First-principles data

gallium nitride, -0.8% (112̄0) biaxial strain by PET-OMat-S (machine-learned potential) => strain energy per atom 1.838 meV per atom, mean in-plane stress σ∥ (positive = tensile) -3.089 GPa
tetragonal C₄Si₃Ti (P4̄m2, No. 115), +2% (001) biaxial strain by GFN1-xTB (tight binding) => strain energy per atom 8.259 meV per atom, mean in-plane stress σ∥ (positive = tensile) 5.775 GPa
tetragonal HgNa₂O₂ (I4/mmm, No. 139), -4.5% (001) biaxial strain by r2SCAN => strain energy per atom 23.84 meV per atom, mean in-plane stress σ∥ (positive = tensile) -5.895 GPa
tetragonal AsB₂N (P4̄m2, No. 115), (100) in-plane biaxial strain of +2%, no out-of-plane cell relaxation by revTPSS => strain energy per atom 11.86 meV per atom, mean in-plane stress σ∥ (positive = tensile) 9.803 GPa
tetragonal GaInN₂ (P4̄m2, No. 115), +2.4% uniaxial deformation along [001] by SevenNet-0 (machine-learned potential) => strain energy per atom 3.000 meV per atom, tension-positive uniaxial stress 2.988 GPa
NaInSe2 (R-3m), +3.6% biaxial strain in the (0001) plane, other dimensions held by PET-MAD-S 1.6+D3(BJ) (machine-learned potential) => strain energy per atom 22.54 meV per atom, mean in-plane stress σ∥ (positive = tensile) 3.952 GPa
Na2Te (Fm-3m), -0.8% uniaxial strain along [110] by rev-vdW-DF2 => strain energy per atom 0.307 meV per atom, tension-positive uniaxial stress -0.245 GPa
cubic boron arsenide (F4̄3m, No. 216), +1.2% (110) biaxial strain by GFN1-xTB (tight binding) => strain energy per atom 4.390 meV per atom, mean in-plane stress σ∥ (positive = tensile) 4.390 GPa